DFT results

At the vdW-DF2 level, Cd$_2$ZnTe$_3$ (Cmc2$_1$) shows a theoretical smallest direct gap of 0.535 eV.

According to MGGAC, Sr$_3$Zn$_3$Bi$_2$AsH$_3$ (R3) has a directional harmonic mean hole mass ⟨1/m$_h$*⟩⁻¹ of 0.192 m0.

At the r2SCAN level, B$_2$NP (P$\bar{4}$m2) (at 2 GPa) shows a frequency of the lowest Γ-point optical mode (negative values denote imaginary frequencies) of 427.6 1/cm, a mean κ$_{lat}$ (T = 300 K) of 105.2 W/m·K, a lattice contribution to the thermal conductivity normal to the c axis at 300 K of 106.0 W/m·K, a lattice thermal conductivity in the c direction at 300 K of 103.6 W/m·K and an average lattice thermal conductivity of the isotopically pure crystal at 300 K of 112.0 W/m·K.

At the HSEsol level, GdSnN (P4/nmm) (at 1 GPa) shows a theoretical VBM–CBM gap of 0.0 eV.

At the PBEsol level, Cs$_2$ZnF$_4$ (I4/mmm) (remark: doubtful) shows a directional harmonic mean hole mass ⟨1/m$_h$*⟩⁻¹ of 4.573 m0.

At the r2SCAN-L level, RbRhSe$_2$ (R$\bar{3}$m) shows a CBM effective mass of 0.34 m0.

At the LDA level, NbRhSi (F$\bar{4}$3m) shows an enthalpy of formation of -0.7 eV per atom.

According to SCAN+rVV10, Sr$_3$AsSb (Pmmn) has an atomic volume of 35 Å³ per atom.

At the rev-vdW-DF2 level, Sr2Sc2InGa (Imma) shows an enthalpy of formation of -0.4 eV per atom.

At the r2SCAN level, In (Pm-3n) shows an a-axis lattice constant of 6.003 Å, a D$_{calc}$ of 7.049 g/cm^3 and an avg. NN distance r$_{NN}$ of 3.090 Å. Experimentally, In (I4/mmm) has a density of 7.286 g/cm³ (298 K).

According to MS-B86bl, Zr$_2$N$_2$O (C2/m) (remark: doubtful: it includes the strain energy of another functional's geometry) has an enthalpy of formation of -2.0 eV per atom.

According to PET-OMat-S (machine-learned potential), AlB$_2$N$_3$ (P3m1) has a mean κ$_{lat}$ (T = 300 K) of 95.52 W/m·K, a lattice contribution to the thermal conductivity normal to the c axis at 300 K of 106.6 W/m·K, a lattice thermal conductivity in the c direction at 300 K of 73.35 W/m·K and an average lattice thermal conductivity of the isotopically pure crystal at 300 K of 101.3 W/m·K.

According to PET-OMAD-S (machine-learned potential), In$_2$AlSb$_3$ (P3m1) has an atomic volume of 33 Å³ per atom.

According to r2SCAN, Pt$_2$CuAl (P4/mmm) has an atomic volume of 14 Å³ per atom.

At the PET-OMat-S (machine-learned potential) level, Sr$_2$Ni$_3$ (Immm) shows an arithmetic mean of the Voigt and Reuss shear moduli of 26.00 GPa, a Hill-averaged Young's modulus of 66.67 GPa, a Poisson's ratio from the Hill-averaged bulk and shear moduli of 0.282, an isotropic aggregate V$_P$ of 3.883 km s⁻¹, an isotropic aggregate V$_S$ of 2.139 km s⁻¹ and a Debye temperature derived from elastic moduli of 259.2 K.

At the r2SCAN level, Cs$_2$CuAuI$_6$ (I4/mmm) shows a theoretical smallest direct gap of 0.832 eV.

According to PET-OMAD-S (machine-learned potential), Sn$_4$P$_7$N (R3) has an enthalpy of formation of 0.0 eV per atom.

At the PBEsol level, TiMoRu$_3$Ni$_3$ (P4mm) shows a frequency of the lowest Γ-point optical mode (negative values denote imaginary frequencies) of 127.6 1/cm, a phonon resistivity ρ$_{ph}$ perpendicular to c at T = 300 K of 23.20 micro-ohm cm, a c-axis resistivity due to electron-phonon scattering at 300 K of 29.45 micro-ohm cm and an electronic mean free path ℓ at 300 K of 5.045 nm.

At the PBEsol level, SrAgZn (P4/nmm) shows a B$_0$ of 39 GPa.

At the r2SCAN level, MgPt6Ga (P4/mmm) shows a D$_{calc}$ of 17.46 g/cm^3, an avg. NN distance r$_{NN}$ of 2.759 Å, an a-axis lattice constant of 3.920 Å, a c of 7.829 Å and a mean Ga-site bond distance (CN = 12) of 2.760 Å.

According to HSE06+D3, SiGeCl$_4$ (Pmn2$_1$) (remark: without LO-TO splitting) has a top zone-centre optical mode of 613 1/cm.

According to LDA, orthorhombic SiS$_2$ (+1.5% uniaxial strain along [100]) (remark: doubtful: it relaxed to a cell whose proportions differ from the given one's by over 8%) has a frequency of the lowest Γ-point optical mode (negative values denote imaginary frequencies) of 78.18 1/cm.

According to PBEsol, PdB (P4/nmm) has a phonon resistivity ρ$_{ph}$ perpendicular to c at T = 300 K of 9.983 micro-ohm cm, a c-axis resistivity due to electron-phonon scattering at 300 K of 16.35 micro-ohm cm, an electron-phonon coupling constant λ of 0.460 and an electronic mean free path ℓ at 300 K of 11.00 nm.

At the PBEsol level, InGa2N3 (P3m1) (+2.4% biaxial strain in the (0001) plane) shows an energy difference ΔE with respect to the unstrained lattice of 14.08 meV atom⁻¹ and a mean in-plane stress σ$_∥$ (positive = tensile) of 7.622 GPa.

At the r2SCAN level, LaInSe$_2$ (R3m) (on the lattice of YInSe2) shows a frequency of the lowest Γ-point optical mode (negative values denote imaginary frequencies) of 50.73 1/cm.

At the PET-MAD-S 1.6 (machine-learned potential) level, Sc$_4$SSe$_5$ (C2/m) shows an arithmetic mean of the Voigt and Reuss shear moduli of 32.73 GPa, a Hill-averaged Young's modulus of 80.29 GPa, a Poisson's ratio from the Hill-averaged bulk and shear moduli of 0.227, an isotropic aggregate V$_P$ of 4.669 km s⁻¹, an isotropic aggregate V$_S$ of 2.776 km s⁻¹ and a Debye temperature derived from elastic moduli of 318.5 K.

At the BEEF-vdW level, RbMgSbI$_6$ (P312) (at 4 GPa) shows an atomic volume of 39 Å³ per atom.

According to TASK, RbAu (Fm$\bar{3}$m) (on the lattice of CsAu) has a theoretical VBM–CBM gap of 4.5 eV.

At the r2SCAN level, InAl$_5$P$_3$Sb$_3$ (P3m1) (remark: without LO-TO splitting) shows a top zone-centre optical mode of 439 1/cm.

At the HSE06 level, TaTi3Ge2 (I4mm) shows a frequency of the lowest Γ-point optical mode (negative values denote imaginary frequencies) of 109.1 1/cm.

According to HSE12, RbSnSb (R3m) has a theoretical smallest direct gap of 0.952 eV.

According to PET-OMat-S (machine-learned potential), Sr4Sc4In3Ga (I4mm) (+2% uniaxial strain along [110], other dimensions held) (remark: without LO-TO splitting) has a top zone-centre optical mode of 207 1/cm.